Calculated properties

compound  system  method  remark  (+4/+2) charge transition level above the a-InGaZn₄O₇ VBM [eV]  E_CBM(a-InGaZn₄O₇) − ε(+4/+2) [eV]  (+4/+2) charge transition level above the a-Al₂O₃ VBM [eV]  E_CBM(a-Al₂O₃) − ε(+4/+2) [eV]
interstitial C near the interface of amorphous Al2O3 on amorphous InGaZn4O7  1.8 Å into the amorphous InGaZn4O7 from interface 1, bonded to 3 O at charge +4, bonded to 1 O + 2 Zn at charge 0  HSE06  one site in one model; the glass itself may hold the carrier; not converged with the cell's size; its depth differs with its charge; this method missed its lab check  2.46  0.02  2.26  3.18